{"compound": "monoclinic ordered Si0.5Ge0.25Sn0.25", "space_group": "Cm", "system": "uniaxial strain ε = -1% along [010]", "method": "PET-OMAD-S (machine-learned potential)", "E_strain [meV per atom]": 0.692, "stress along the uniaxial loading direction (positive for tension) [GPa]": -0.888}
{"compound": "cubic Be4 O1 Se3", "space_group": "P-43m", "system": "uniaxial strain ε = +2% along [110]", "method": "DFT (r2SCAN)", "E_strain [meV per atom]": 2.958, "stress along the uniaxial loading direction (positive for tension) [GPa]": 3.294}
{"compound": "tetragonal Cd1 Hg2 Te4 Zn1", "space_group": "P-4m2", "system": "+1% (110) biaxial strain", "method": "PBEsol+D3", "E_strain [meV per atom]": 0.800, "mean in-plane stress σ∥ (positive = tensile) [GPa]": 0.415}
{"compound": "rhombohedral Sb", "space_group": "R-3m", "system": "-1% biaxial strain in the (11-20) plane", "method": "SevenNet-l3i5 (machine-learned potential)", "E_strain [meV per atom]": 1.214, "mean in-plane stress σ∥ (positive = tensile) [GPa]": -0.611}
{"compound": "monoclinic Cd2 Cs2 S1 Se2", "space_group": "C2/m", "system": "+2% (100) biaxial strain", "method": "optB88-vdW", "E_strain [meV per atom]": 3.038, "mean in-plane stress σ∥ (positive = tensile) [GPa]": 0.736}
{"compound": "rhombohedral Al1 B4 N3 P2", "space_group": "R3m", "system": "(0001) biaxial strain, ε∥ = -3%, ε⊥ = 0", "method": "DFT (r2SCAN)", "E_strain [meV per atom]": 31.60, "mean in-plane stress σ∥ (positive = tensile) [GPa]": -19.32}
{"compound": "monoclinic Br1 Cl1 H2 Na4 O2", "space_group": "Pm", "system": "uniaxial [010] strain of -3%, laterally clamped", "method": "DFT (PBEsol)", "E_strain [meV per atom]": 3.193, "stress along the uniaxial loading direction (positive for tension) [GPa]": -2.232}
{"compound": "monoclinic Bi3 Ge2 Mg2 P1", "space_group": "C2", "system": "[001], [010] shear strain component = +2.25%", "method": "AM05", "E_strain [meV per atom]": 0.179, "tangential stress [GPa]": 0.159}
{"compound": "monoclinic Cl4 In2 Rb1 Tl1", "space_group": "P2/m", "system": "+3.6% (010) biaxial strain", "method": "OFR2", "E_strain [meV per atom]": 5.411, "mean in-plane stress σ∥ (positive = tensile) [GPa]": 0.920}
{"compound": "orthorhombic Hg3 Se1 Te3 Zn1", "space_group": "Pmm2", "system": "+0.8% (001) biaxial strain", "method": "DFT (r2SCAN)", "E_strain [meV per atom]": 0.557, "mean in-plane stress σ∥ (positive = tensile) [GPa]": 0.337}
{"compound": "ZrO2", "space_group": "P42/nmc", "system": "+2% uniaxial strain along [100]", "method": "DFT (r2SCAN)", "E_strain [meV per atom]": 3.176, "stress along the uniaxial loading direction (positive for tension) [GPa]": 4.590}
{"compound": "rhombohedral cadmium cyanamide", "space_group": "R-3m", "system": "[0001], [11-20] shear strain component = +1.5%", "method": "DFT (PBEsol)", "E_strain [meV per atom]": 0.108, "tangential stress [GPa]": 0.177}
{"compound": "tetragonal zirconium germanate", "space_group": "I41/amd", "system": "(001) biaxial strain, ε∥ = +1%, ε⊥ = 0", "method": "optPBE-vdW", "E_strain [meV per atom]": 2.616, "mean in-plane stress σ∥ (positive = tensile) [GPa]": 3.806}
{"compound": "rhombohedral Mg1 Pb2 Sn1 Te4", "space_group": "R3m", "system": "+1% (11-20) biaxial strain", "method": "DFT (PBEsol)", "E_strain [meV per atom]": 1.550, "mean in-plane stress σ∥ (positive = tensile) [GPa]": 0.788}
{"compound": "orthorhombic As1 Ga1 In1 P1", "space_group": "Pmm2", "system": "uniaxial strain ε = -2.4% along [001]", "method": "vdW-DF-C09", "E_strain [meV per atom]": 2.694, "stress along the uniaxial loading direction (positive for tension) [GPa]": -1.423}
{"compound": "orthorhombic Ge1 Si2", "space_group": "Imma", "system": "-1% (001) biaxial strain", "method": "GFN1-xTB (tight binding)", "E_strain [meV per atom]": 1.830, "mean in-plane stress σ∥ (positive = tensile) [GPa]": -1.302}
{"compound": "Sr5MgS6", "space_group": "C2/m", "system": "+2.4% uniaxial strain along [010]", "method": "PET-OMat-S (machine-learned potential)", "E_strain [meV per atom]": 3.324, "stress along the uniaxial loading direction (positive for tension) [GPa]": 1.685}
{"compound": "trigonal Ag1 S1 Se1 Y1", "space_group": "P3m1", "system": "(0001) biaxial strain, ε∥ = +1%, ε⊥ = 0", "method": "DFT (r2SCAN)", "E_strain [meV per atom]": 2.166, "mean in-plane stress σ∥ (positive = tensile) [GPa]": 1.372}
{"compound": "tetragonal ordered Ga0.5Al0.5N", "space_group": "P4/mmm", "system": "-1% (100) biaxial strain", "method": "rMS-RPBEl", "E_strain [meV per atom]": 2.572, "mean in-plane stress σ∥ (positive = tensile) [GPa]": -6.271}
{"compound": "tetragonal Ba1 Ca2 O1 P2 Sr1", "space_group": "I4mm", "system": "uniaxial strain ε = -1% along [001]", "method": "DFT (r2SCAN)", "E_strain [meV per atom]": 0.685, "stress along the uniaxial loading direction (positive for tension) [GPa]": -0.906}
{"compound": "MgPb3SnS5", "space_group": "R3m", "system": "-1.2% uniaxial strain along [0001]", "method": "PET-OMAD-S (machine-learned potential)", "E_strain [meV per atom]": 0.585, "stress along the uniaxial loading direction (positive for tension) [GPa]": -0.638}
{"compound": "HfO2", "space_group": "Pca21", "system": "-3% biaxial strain in the (001) plane, other dimensions held", "method": "DFT (PBEsol)", "E_strain [meV per atom]": 37.48, "mean in-plane stress σ∥ (positive = tensile) [GPa]": -19.46}
{"compound": "tetragonal Ge1 K2 Mg1 Se4", "space_group": "I-42m", "system": "+1.2% (110) biaxial strain", "method": "DFT (r2SCAN)", "E_strain [meV per atom]": 1.395, "mean in-plane stress σ∥ (positive = tensile) [GPa]": 0.674}
{"compound": "rhombohedral Ge4 S1 Se4 Sn1", "space_group": "R3m", "system": "uniaxial strain ε = -1% along [0001]", "method": "SG4", "remark": "doubtful: it relaxed to a cell whose proportions differ from the given one's by over 8%", "E_strain [meV per atom]": 0.325, "stress along the uniaxial loading direction (positive for tension) [GPa]": -0.485}